Calculated properties

clean NiAl(110) surface, C atom (bonded to H, 2 C and Mg; one of 5 alike) of adsorbed MgCp2 (with a ligand detached from its metal), adsorption density 1.08 nm⁻²; PBEsol ΔSCF on r²SCAN+rVV10 geometries (remark: not checked against measurements; partly dissociated, with a bond stretched by over 18%); core-level C 1s binding-energy shift (relative to C bonded to H, 2 C and Mg in gaseous MgCp2, after adding the adsorbate-free surface's work function): -0.99 eV
pristine copper (100) substrate, intact adsorbed Mo(CO)6, adsorption density 0.99 nm⁻²; r²SCAN on r²SCAN+rVV10 geometries (remark: at best metastable, as a reacted form is lower); work function Φ of the adsorbate/substrate system: 4.71 eV
Si0.5Ge0.5(100) with each dimer bearing OH at its Si end and H at its Ge end, on alternating sides from dimer to dimer along the row, band of the Hf-O stretch of O bonded to Hf and Si (mixed with the Si-O stretch of O bonded to Hf and Si; motion of the slab's own bonds; one mode per cell) at the reacting site after the step O-H* + HfCl4 → O-HfCl3* + HCl, simulation cell of 1.2 nm²; rev-vdW-DF2 (remark: one random arrangement of the alloy; the product may have lower forms); mean bond length ⟨r⟩ of the stretching bonds: 1.891 Å
4H-SiC (space group P63mc, no. 186), Gd substitutional on C (Gd_C), 4H crystal with 1E20 cm-3 defects of charge +2 and spin 2S = 1, Gd sitting off the k-type C lattice site, carrier-phonon scattering omitted; r²SCAN + T-matrix and Boltzmann transport (remark: this method missed its lab check on dopants that give free carriers; leaves out scattering by the defect's spin or reorientation); mean phonon-defect scattering rate at 2 THz (mass perturbation only): 2.8 ns⁻¹; mean phonon-defect scattering rate at 3 THz (mass perturbation only): 28 ns⁻¹; mean phonon-defect scattering rate at 4 THz (mass perturbation only): 350 ns⁻¹; mean phonon-defect scattering rate at 6 THz (mass perturbation only): 190 ns⁻¹; mean phonon-defect scattering rate at 8 THz (mass perturbation only): 68 ns⁻¹; mean phonon-defect scattering rate at 12 THz (mass perturbation only): 79 ns⁻¹